Relaxed structures from a DFT study of the aqueous cleavage of the Ge-Ge bond of GeH-Ge at a corner of a ten-atom cage cut from germanium and capped with H, as on a (111) face (a cluster model of germanium) by F⁻; 3 further explicit waters

They can include metastable forms and fragments. Learned potentials proposed many of the starting structures.

The reactants' complex (1 F, 10 Ge, 22 H and 3 O atoms, charge -1, singlet), relaxed in B3LYP-D4 in a continuum of water:
36
pbc="F F F"
Ge 1.099 0.292 -2.035
Ge 0.673 2.175 -0.543
Ge -1.447 3.193 -1.205
Ge -3.249 1.557 -1.004
Ge -2.779 -0.353 -2.45
Ge -0.662 -1.38 -1.794
Ge -0.857 -2.134 0.519
Ge -1.281 -0.227 1.98
Ge 0.477 1.454 1.78
Ge -3.395 0.798 1.313
F 3.488 -1.803 1.182
O 2.885 -3.213 -0.905
O 2.144 -1.905 3.392
O 4.318 0.547 0.468
H 2.492 -0.327 -1.77
H 1.117 0.802 -3.5
H 1.817 3.217 -0.676
H -1.36 3.708 -2.664
H -1.75 4.426 -0.316
H -4.594 2.211 -1.424
H -3.93 -1.387 -2.352
H -2.717 0.103 -3.93
H -0.361 -2.592 -2.718
H -2.046 -3.124 0.626
H 0.404 -2.908 0.963
H -1.377 -0.707 3.454
H 0.109 2.677 2.658
H 1.825 0.917 2.314
H -4.555 -0.218 1.465
H -3.727 1.994 2.241
H 3.106 -2.664 -0.101
H 2.333 -2.631 -1.448
H 1.521 -1.165 3.345
H 2.652 -1.857 2.533
H 3.64 0.877 -0.139
H 3.989 -0.356 0.74

The products' complex (1 F, 10 Ge, 22 H and 3 O atoms, charge -1, singlet), relaxed in B3LYP-D4 in a continuum of water:
36
pbc="F F F"
Ge 0.706 -2.473 1.571
Ge 0.239 -2.193 -0.805
Ge 2.333 -1.491 -1.845
Ge 3.114 0.615 -0.892
Ge 3.269 0.501 1.541
Ge 1.202 -0.303 2.568
Ge -0.648 1.288 2.39
Ge -2.206 0.826 0.574
Ge -1.499 -0.55 -1.312
Ge 1.632 2.464 -1.452
F -2.415 -1.105 1.652
O -3.654 2.316 -2.593
O -2.254 2.566 -0.31
O -3.073 -3.394 0.68
H -0.412 -3.228 2.323
H 1.98 -3.354 1.697
H -0.174 -3.562 -1.413
H 3.427 -2.571 -1.638
H 2.16 -1.322 -3.376
H 4.515 0.944 -1.474
H 4.427 -0.449 1.942
H 3.638 1.902 2.095
H 1.501 -0.507 4.08
H -1.43 1.233 3.729
H -0.076 2.727 2.29
H -3.718 0.905 0.872
H -2.728 -1.299 -1.889
H -0.986 0.362 -2.458
H 0.496 2.534 -0.415
H 2.389 3.81 -1.393
H -3.123 2.411 -1.753
H -3.243 1.568 -3.05
H 1.002 2.333 -2.854
H -1.358 2.828 -0.571
H -2.241 -3.83 0.445
H -2.794 -2.504 1.046

An intermediate (1 F, 10 Ge, 22 H and 3 O atoms, charge -1, singlet), relaxed in B3LYP-D4 in a continuum of water:
36
pbc="F F F"
Ge 1.085 -0.757 2.233
Ge -1.304 -1.247 2.2
Ge -1.676 -3.518 1.38
Ge -0.869 -3.717 -0.925
Ge 1.55 -3.362 -0.762
Ge 2.039 -1.098 0.016
Ge 1.155 0.552 -1.551
Ge -1.226 0.999 -1.213
Ge -2.464 0.382 0.8
Ge -1.899 -2.205 -2.646
F -1.055 2.903 -0.743
O 2.584 4.33 0.077
O 0.622 4.729 -1.947
O 0.493 3.186 1.452
H 1.342 0.693 2.727
H 1.795 -1.681 3.255
H -1.871 -1.088 3.639
H -1.011 -4.505 2.382
H -3.201 -3.805 1.459
H -1.022 -5.233 -1.282
H 2.244 -3.549 -2.14
H 2.252 -4.362 0.198
H 3.576 -0.875 0.089
H 1.93 1.885 -1.437
H 1.323 0.048 -3.005
H -2.057 1.299 -2.48
H -3.845 -0.161 0.361
H -2.723 1.687 1.596
H -3.324 -2.189 -1.904
H -1.392 -0.917 -1.759
H 1.9 3.877 0.63
H 3.141 3.611 -0.258
H -0.023 4.078 -1.6
H 1.369 4.661 -1.314
H 0.681 2.292 1.779
H -0.117 3.056 0.691

An intermediate (1 F, 10 Ge, 22 H and 3 O atoms, charge -1, singlet), relaxed in B3LYP-D4 in a continuum of water:
36
pbc="F F F"
Ge 0.464 -2.877 1.046
Ge 0.297 -2.609 -1.375
Ge 2.42 -1.725 -2.202
Ge 2.955 0.472 -1.257
Ge 3.054 0.104 1.166
Ge 0.937 -0.714 2.075
Ge -0.822 0.931 1.646
Ge -2.363 0.144 -0.078
Ge -1.573 -1.154 -1.987
Ge 1.341 2.245 -1.969
F -2.913 -1.422 0.921
O -2.456 -1.928 3.524
O -1.973 2.116 -1.364
O -2.472 4.148 0.441
H -0.79 -3.558 1.641
H 1.657 -3.824 1.35
H 0.025 -3.999 -2.016
H 3.513 -2.788 -1.893
H 2.34 -1.658 -3.753
H 4.461 0.677 -1.649
H 4.164 -0.912 1.558
H 3.419 1.42 1.908
H 1.052 -0.896 3.614
H -1.645 1.187 2.934
H -0.193 2.282 1.239
H -3.79 0.728 -0.111
H -2.765 -2.022 -2.466
H -1.187 -0.225 -3.159
H 2.235 3.431 -1.365
H 1.983 2.355 -3.434
H -2.607 -1.736 2.57
H -1.55 -2.268 3.551
H -1 2.17 -1.571
H -2.149 2.887 -0.773
H -1.792 3.972 1.111
H -2.277 5.045 0.126

A reactant or product on its own (1 F, 10 Ge and 17 H atoms, singlet), relaxed in B3LYP-D4 in a continuum of water:
28
pbc="F F F"
F -1.045 0.723 -4.034
Ge -1.412 1.125 -2.278
Ge 0.677 2.187 -1.569
Ge 2.307 0.587 -0.707
Ge 2.309 0.702 1.728
Ge 0.138 0.032 2.615
Ge -1.627 1.566 1.931
Ge -0.331 -2.251 1.897
Ge -0.355 -2.402 -0.536
Ge -2.177 -1.035 -1.413
Ge 1.767 -1.661 -1.486
H -2.572 2.143 -2.447
H 1.223 2.903 -2.829
H 0.355 3.277 -0.523
H 3.705 0.999 -1.241
H 2.657 2.143 2.177
H 3.405 -0.23 2.304
H 0.189 0.075 4.166
H -2.984 1.152 2.543
H -1.801 1.594 0.402
H -1.315 3.009 2.388
H 0.751 -3.198 2.473
H -1.694 -2.727 2.458
H -0.624 -3.873 -0.953
H -3.259 -0.785 -0.339
H -2.866 -1.739 -2.608
H 2.895 -2.642 -1.085
H 1.684 -1.675 -3.033
